According to DFT-PBEsol, Pt2Li3AgH4 in C2 has a density ρ of 8.562 g/cc, an average nearest-neighbour interatomic distance of 1.830 Å, a lattice parameter a of 4.385 Å, a b-axis length of 10.57 Å, a cell length c of 4.385 Å and a β angle of the conventional unit cell of 94.02 degrees.

At the DFT-PBEsol level, LaKSi2O6 in Pmn21 shows a density ρ of 3.511 g/cc, an average nearest-neighbour interatomic distance of 1.776 Å, a lattice parameter a of 6.315 Å, a b-axis length of 6.959 Å, a cell length c of 7.106 Å and a mean interatomic distance between silicon and its 3 nearest neighbouring atoms of 1.584 Å.

At the PBE+D3(BJ) level, molybdenum sulfoselenide in Pm shows a density ρ of 6.168 g/cc, an average nearest-neighbour interatomic distance of 2.441 Å, a mean interatomic distance between sulfur and its 3 nearest neighbouring atoms of 2.400 Å and a mean interatomic distance between selenium and its 3 nearest neighbouring atoms of 2.527 Å.

According to DFT-PBEsol, 3R-CuInO2 has a density ρ of 6.381 g/cc, an average nearest-neighbour interatomic distance of 1.915 Å and a mean interatomic distance between indium and its 6 nearest neighbouring atoms of 2.185 Å.

According to DFT-PBE, Cd4Se3Te in Pmm2 has a density ρ of 5.394 g/cc, an average nearest-neighbour interatomic distance of 2.709 Å, a lattice parameter a of 4.464 Å, a b-axis length of 8.929 Å, a cell length c of 6.289 Å and a mean interatomic distance between selenium and its 4 nearest neighbouring atoms of 2.698 Å.

At the DFT-r2SCAN level, Pt6GeGaSi in P-6 shows a density ρ of 16.38 g/cc, an average nearest-neighbour interatomic distance of 2.478 Å, a lattice parameter a of 6.593 Å, a cell length c of 3.610 Å, a mean interatomic distance between silicon and its 9 nearest neighbouring atoms of 2.511 Å and a mean interatomic distance between gallium and its 9 nearest neighbouring atoms of 2.635 Å.

According to DFT-PBEsol, HfSi2N4 in P21/m has a density ρ of 5.641 g/cc, an average nearest-neighbour interatomic distance of 1.780 Å, a lattice parameter a of 7.837 Å, a b-axis length of 3.051 Å, a cell length c of 7.897 Å and a β angle of the conventional unit cell of 115.0 degrees.

According to DFT-PBEsol, Ge3Sn2Si3 in Cm has a density ρ of 4.606 g/cc, an average nearest-neighbour interatomic distance of 2.434 Å, a lattice parameter a of 13.59 Å, a b-axis length of 4.090 Å, a cell length c of 7.108 Å and a β angle of the conventional unit cell of 99.98 degrees.

According to DFT-PBEsol, Mo2CrW3N6 in R3 has a density ρ of 12.70 g/cc, an average nearest-neighbour interatomic distance of 2.112 Å, a lattice parameter a of 4.868 Å, a cell length c of 16.80 Å, a mean interatomic distance between molybdenum and its 6 nearest neighbouring atoms of 2.165 Å and a mean interatomic distance between chromium and its 6 nearest neighbouring atoms of 2.095 Å.

According to PBE+D3(BJ), W2NbTaS8 in P1 has a density ρ of 6.976 g/cc, an average nearest-neighbour interatomic distance of 2.420 Å, a lattice parameter a of 6.188 Å, a b-axis length of 6.463 Å, a cell length c of 6.473 Å and a mean interatomic distance between tantalum and its 6 nearest neighbouring atoms of 2.448 Å.

At the DFT-PBEsol level, Cd5Mg in P-62m shows a density ρ of 7.859 g/cc, an average nearest-neighbour interatomic distance of 3.003 Å, a lattice parameter a of 5.204 Å, a cell length c of 5.282 Å, a mean interatomic distance between cadmium and its 12 nearest neighbouring atoms of 3.082 Å and a mean interatomic distance between magnesium and its 12 nearest neighbouring atoms of 3.084 Å.

At the DFT-PBE level, Ge2TeSe in Pm shows a density ρ of 5.572 g/cc, an average nearest-neighbour interatomic distance of 2.698 Å, a mean interatomic distance between tellurium and its 3 nearest neighbouring atoms of 2.869 Å and a mean interatomic distance between selenium and its 3 nearest neighbouring atoms of 2.658 Å.

At the DFT-PBEsol level, AlGaSb2 in Cm shows a density ρ of 4.877 g/cc, an average nearest-neighbour interatomic distance of 2.653 Å, a lattice parameter a of 14.40 Å, a b-axis length of 4.345 Å, a cell length c of 12.28 Å and a β angle of the conventional unit cell of 115.2 degrees.

According to DFT-PBE, AlGa4AsP2Sb2 in Cm has a density ρ of 4.602 g/cc, an average nearest-neighbour interatomic distance of 2.455 Å, a lattice parameter a of 13.68 Å, a b-axis length of 4.126 Å, a cell length c of 10.09 Å and a β angle of the conventional unit cell of 119.6 degrees.

According to DFT-PBEsol, MoW2O9 in P-3m1 has a density ρ of 6.118 g/cc, an average nearest-neighbour interatomic distance of 1.899 Å, a lattice parameter a of 5.378 Å, a cell length c of 6.584 Å, a mean interatomic distance between tungsten and its 6 nearest neighbouring atoms of 1.904 Å and a mean interatomic distance between molybdenum and its 6 nearest neighbouring atoms of 1.895 Å.

According to PBE+D3(BJ), BiSbSe2S in R3m has a density ρ of 6.572 g/cc, an average nearest-neighbour interatomic distance of 2.811 Å, a lattice parameter a of 4.038 Å, a cell length c of 27.95 Å, a mean interatomic distance between sulfur and its 3 nearest neighbouring atoms of 2.696 Å and a mean interatomic distance between selenium and its 3 nearest neighbouring atoms of 2.909 Å.

According to DFT-PBE, As2FeAlO6 in R3m has a density ρ of 4.292 g/cc, an average nearest-neighbour interatomic distance of 1.862 Å, a lattice parameter a of 5.491 Å, a cell length c of 14.61 Å and a mean interatomic distance between arsenic and its 6 nearest neighbouring atoms of 2.396 Å.

At the DFT-PBE level, Sn2Si3Ge4C in P3m1 shows a density ρ of 4.616 g/cc, an average nearest-neighbour interatomic distance of 2.360 Å, a lattice parameter a of 3.954 Å, a cell length c of 16.58 Å, a mean interatomic distance between carbon and its 4 nearest neighbouring atoms of 2.229 Å and a mean interatomic distance between germanium and its 4 nearest neighbouring atoms of 2.510 Å.

At the DFT-PBEsol level, Al5Sb2PAs2 in Cm shows a density ρ of 3.753 g/cc, an average nearest-neighbour interatomic distance of 2.469 Å, a lattice parameter a of 7.128 Å, a b-axis length of 20.61 Å, a cell length c of 7.137 Å and a β angle of the conventional unit cell of 109.3 degrees.

According to DFT-PBE, Zn5Li in P-62m has a density ρ of 6.327 g/cc, an average nearest-neighbour interatomic distance of 2.701 Å, a lattice parameter a of 4.829 Å, a cell length c of 4.338 Å, a mean interatomic distance between lithium and its 12 nearest neighbouring atoms of 2.744 Å and a mean interatomic distance between zinc and its 12 nearest neighbouring atoms of 2.745 Å.

At the DFT (LDA) level, MnCdV2O7 in C2 (remark: not the ground state) shows a density ρ of 4.695 g/cc, an average nearest-neighbour interatomic distance of 1.781 Å, a lattice parameter a of 6.491 Å, a b-axis length of 8.603 Å, a cell length c of 4.929 Å and a β angle of the conventional unit cell of 101.5 degrees.

According to DFT-PBEsol, HfTeHF in Pmmm has a density ρ of 6.222 g/cc, an average nearest-neighbour interatomic distance of 2.169 Å and a mean interatomic distance between hydrogen and its 2 nearest neighbouring atoms of 1.956 Å.

At the DFT-PBE level, BiPb2SbS6 in C2/m shows a density ρ of 5.870 g/cc, an average nearest-neighbour interatomic distance of 2.648 Å, a lattice parameter a of 12.12 Å, a b-axis length of 7.171 Å, a cell length c of 7.293 Å and a β angle of the conventional unit cell of 123.2 degrees.

According to DFT-PBEsol, Sr4Au4AsPBi2 in Imm2 has a density ρ of 8.720 g/cc, an average nearest-neighbour interatomic distance of 2.858 Å, a lattice parameter a of 4.618 Å, a b-axis length of 17.06 Å, a cell length c of 8.035 Å and a mean interatomic distance between arsenic and its 3 nearest neighbouring atoms of 2.749 Å.

At the DFT-PBEsol level, NaLiAl2O4 in C2221 shows a density ρ of 2.645 g/cc, an average nearest-neighbour interatomic distance of 1.850 Å, a lattice parameter a of 7.231 Å, a b-axis length of 7.687 Å, a cell length c of 6.683 Å and a mean interatomic distance between lithium and its 4 nearest neighbouring atoms of 2.065 Å.

According to DFT-PBEsol, Pt6LiPd3 in Pm has a density ρ of 17.10 g/cc, an average nearest-neighbour interatomic distance of 2.693 Å, a lattice parameter a of 4.702 Å, a b-axis length of 2.734 Å, a cell length c of 11.42 Å and a β angle of the conventional unit cell of 98.14 degrees.

According to DFT-PBEsol, SnCdZnO4 in Pmc21 has a density ρ of 7.203 g/cc, an average nearest-neighbour interatomic distance of 2.058 Å, a lattice parameter a of 3.145 Å, a b-axis length of 5.292 Å, a cell length c of 9.986 Å and a mean interatomic distance between cadmium and its 6 nearest neighbouring atoms of 2.353 Å.

At the DFT-PBEsol level, Ga2InAlO6 in R3 shows a density ρ of 6.218 g/cc, an average nearest-neighbour interatomic distance of 1.935 Å, a lattice parameter a of 5.089 Å, a cell length c of 13.48 Å, a mean interatomic distance between indium and its 6 nearest neighbouring atoms of 2.177 Å and a mean interatomic distance between aluminum and its 6 nearest neighbouring atoms of 1.943 Å.

According to rVV10, SnGe2ZnO4 in Pmm2 has a density ρ of 4.939 g/cc, an average nearest-neighbour interatomic distance of 2.072 Å, a lattice parameter a of 3.529 Å, a b-axis length of 8.092 Å, a cell length c of 4.631 Å and a mean interatomic distance between tin and its 4 nearest neighbouring atoms of 2.272 Å.

According to DFT-PBE, SnSiO4 in I41/amd has a density ρ of 5.299 g/cc, an average nearest-neighbour interatomic distance of 1.724 Å, a cell length c of 6.124 Å and a mean interatomic distance between tin and its 8 nearest neighbouring atoms of 2.205 Å.

According to DFT-r2SCAN, Ni3CoZrHfSi4 in P2 has a density ρ of 7.632 g/cc, an average nearest-neighbour interatomic distance of 2.369 Å, a lattice parameter a of 5.286 Å, a b-axis length of 5.291 Å, a cell length c of 5.479 Å and a β angle of the conventional unit cell of 118.8 degrees.

According to DFT-PBEsol, Zr2TaAu in Ama2 has a density ρ of 12.16 g/cc, an average nearest-neighbour interatomic distance of 2.738 Å, a lattice parameter a of 5.339 Å, a b-axis length of 7.585 Å, a cell length c of 7.555 Å and a mean interatomic distance between zirconium and its 14 nearest neighbouring atoms of 3.112 Å.